Calculated properties

When a neutral Pt vacancy in PtPd2 (I4/mmm) (27-atom cell) is calculated with DFT-PBE, the mean outward shift of the defect site's first shell of neighbours is -0.049 Å and the largest shift of a host atom is 0.065 Å.

When the (100) surface of Al3As2Sb (Imm2) (4.1 Å film) is calculated with DFT-PBEsol, the electron affinity is 3.77 eV.